DFT results

Q: What does DD-r2SCAN give for substitutional Ga on the Si site adjacent to a vacancy on the C sublattice in 4H-silicon carbide (most favourable atomic arrangement for each defect charge) (remark: not checked against measurements)?
A: The trace of the relaxation volume tensor for q = +1, EF at the VBM is 2.0 Å3, the relaxation volume in charge state +1 with the Fermi level at the conduction band minimum is 2.5 Å3, the biaxial strain coefficient of the formation energy ((001) plane, tensile strain positive) in charge state +1, Fermi energy at the valence-band maximum is -66 meV/%, the strain derivative of the defect formation energy for uniaxial stress along [100] (tensile strain positive), charge state +1, EF at the VBM, minimum over defect orientations is -42 meV/% and the max. dE_f/dε over orientations (uniaxial stress ∥ [100], tensile ε > 0, q = +1, EF = E_VBM) is -18 meV/%.

Task: estimate the HISS result for a Si dangling bond (backed by two Si and one O) near the interface of SiO2 on Si(001) (1.2 Å into the Si from interface 1, total charge +1, reaction: Si-H + H on an anion → bare Si + H2) (remark: one path at one site in one model; the same calculation in HSE06 missed its lab check).
Answer: reverse barrier 0.64 eV

Task: estimate the rev-vdW-DF2 result for the band of the antisymmetric Hf-Cl stretch of Cl bonded to Hf (mixed with the motion of the slab's own bonds; one mode per cell) at the reacting site after the step HfCl3* → HfCl2* + Cl* (earlier: HfCl4 dissociates at its bond to Cl) on bare Si(100), with buckled dimers (p(2×2)) (1.2 nm² cell) (remark: the product may have lower forms; less sure, as it couples to atoms that were held).
Answer: vibrational frequency in the harmonic approximation 389 cm^-1

Task: estimate the LAK on r2SCAN geometries result for V-substituted InGaZnO4 (R3m, 11.1% of the Ga sublattice, 1.4×10²¹ cm⁻³) (layered Ga/Zn ordering, periodically repeated neutral impurities of Cs symmetry, r2SCAN lattice of the pure host crystal, spin-orbit coupling not included) (remark: not checked against measurements; another form is close in energy, and other methods may prefer it).
Answer: magnetic moment per dopant atom 1.99 μB, magnetic moment of the vanadium atom 1.81 μB and spin moment on the atoms adjacent to V 0.03 μB

Task: estimate the TASK on r2SCAN+rVV10 geometries result for an MFM capacitor at V = 0 (film: Pca21 HfO2 (111), both electrodes: Ru (0001)) (6 cation planes thick, hcp Ru strained to fit the film, abrupt single-domain model, polarization counted from cubic fluorite, with 1/2 O added and 1/2 H added for each outermost cation at its top interface, polarized away from the top interface) (remark: not checked against measurements).
Answer: out-of-plane electric field Ez inside the film (negative if antiparallel to P) -1.8 MV/cm

Q: What does HISS give for an interfacial N dangling bond backed by three Ga, with F added, in Si3N4 on the polar faces of GaN (1.0 Å deep in GaN, interface 2, N-face (000-1) GaN/Si3N4) (remark: one site in one model; a lower structure may be missing; the passivant doesn't stay bonded at the defect; the defect moves or rebonds away from this site; its depth differs with its charge; the same calculation in HSE06 missed its lab check)?
A: The E(-1/-2) − EV, with EV of GaN is 2.32 eV.

Task: estimate the harmonic transition-state theory on r2SCAN+rVV10//rev-vdW-DF2 result for the surface reaction MoO(HCl)(NH)(ads) → MoO(NH)(ads) + HCl(ads) on Mo/N-terminated β-Mo2N(001) (remark: the same calculation in rev-vdW-DF2 missed its lab check on barriers; the program warned about an electronic state; no saddle was found on the path).
Answer: log10 k_fwd (s⁻¹) at 200 °C 10.3, log10 k_fwd (s⁻¹) at 300 °C 11.2, log10 k_fwd (s⁻¹) at 400 °C 11.8 and 300 °C reverse rate constant per site at unit coverages, log10(k/s⁻¹) 10.0

Task: estimate the unimolecular rate theory on r2SCAN-D4//PBE0-D3(BJ) result for gaseous Co(Me-amd)2 (10 Pa in 100 Pa of N2, Me-amd: N,N'-dimethylacetamidinate) (remark: the same calculation in ωB97M-V missed its lab check on main-group rates; a ground state's spin is unsure).
Answer: upper-limit log10 k_tot (k_tot in s⁻¹), single-step unimolecular dissociation, all channels, 100 °C -15.4, upper-limit log10 k_tot (k_tot in s⁻¹), single-step unimolecular dissociation, all channels, 200 °C -8.3, upper-limit log10 k_tot (k_tot in s⁻¹), single-step unimolecular dissociation, all channels, 300 °C -3.6 and upper-limit log10 k_tot (k_tot in s⁻¹), single-step unimolecular dissociation, all channels, 400 °C -0.1

Q: What does r2SCAN give for the Mn-B pair (Mn on Cu's site and interstitial B) in Cu [Fm-3m] (108-site supercell)?
A: The d(Mn–B) in the lowest-energy structure found is 2.06 Å.

Q: What does r2SCAN-D4/SMD//B3LYP-D4 give for the Ti-O bond-breaking reaction in aqueous etching of Ti silicate by the F⁻ ion (cluster model Ti(OSiH3)2(OH)-OSiH3) (with 3 extra explicit water molecules and 1 M etchant, route where the new group first attaches to the metal) (remark: this method missed its lab check; the vibrations don't confirm a saddle; includes the metal's uptake of water; the metal may hold too few waters; forms with a further bridge, which can be much lower, were left out)?
A: The G(TS3, Ti-O breaking) − ΣG(isolated reactants) at 25 °C is 16.0 kJ mol⁻¹.

Task: estimate the LDA result for vacancy-compensated Y-doped Pca2₁ HfO2, Y on 6.25% of cation sites and vacancies on 1.56% of O sites ((111) film, +3% biaxial strain, one Hf30Y2O63 SQS, lowest-barrier unconstrained switching path found, 32 f.u.) (remark: not checked against measurements).
Answer: ferroelectric switching barrier 18.8 meV per formula unit

Task: estimate the PBE0-D3(BJ)//ωB97X-D3(BJ) result for the gas-phase abstraction Ru(cod)(CO)3 + H → Ru(cyclo[CH2CH2CHCHCH2CHCHCH])(CO)3 + H2 (cod: 1,5-cyclooctadiene) (remark: the same calculation in ωB97M-V missed its lab check on activation energies).
Answer: enthalpy barrier at 298 K with respect to the free reactants on the doublet potential energy surface -1.8 kJ mol⁻¹